DFT results

rutile GeO2 (P42/mnm) with Nb/(Nb+Ge) = 4.17% (1.5×10²¹ cm⁻³), periodically repeated neutral dopants, lattice constants fixed at the undoped r2SCAN values, no SOC / HSE06 on r²SCAN geometries (remark: not checked against measurements) / calculated centroid of the majority-spin Nb d-derived in-gap level, measured from the valence band maximum: 2.53 eV / calculated majority-spin in-gap Nb d level, bottom relative to E_VBM: 2.53 eV / calculated E_top of the majority-spin Nb d gap level − E_VBM: 2.54 eV / filling of the majority-spin Nb d level in the gap: 100 % / Nb weight of the majority-spin Nb d level in the band gap: 80 %
theta-alumina (C2/m, no. 12), Ga-H pair (Ga_Al–H_i), charge -1, C1 symmetry, local vibrational mode: the 3rd highest of 3, a bend or wag of H across its bonds to Al and Al / r2SCAN / fraction of the mode's kinetic energy localized on the defect's H atom: 0.92
Ga_Si near the SiO2/Al0.25Ga0.75N polar-face interfaces, 1.2 Å into amorphous SiO2 from interface 2 (N face, (000-1), of Al0.25Ga0.75N), site bonded to 1 N + 3 O / TASK (remark: one site in one model; includes a wider rearrangement of the stack; involves a charge at which the stack's own anions bond to each other; the same calculation in HSE06 missed its lab check) / (+1/-1) charge transition level above the VBM of Al0.25Ga0.75N: 0.72 eV
amorphous In-Ga-Zn-O (In:Ga:Zn = 4:1:1), In atom (bonded to 5 O and 1 H; to 5 O without the defect; 2.09 Å from the defect) at interstitial H (charge -1; as H on metal; nearest metals In at 1.8 Å, In at 2.1 Å, Zn at 3.0 Å, In at 3.1 Å and In at 3.4 Å) / LAK on r²SCAN geometries (remark: such values missed their lab check, which had only other elements; a learned potential made the glass; usually not the lowest form at this charge) / ¹¹⁵In quadrupole coupling C_Q (eQV_zz/h): -352 MHz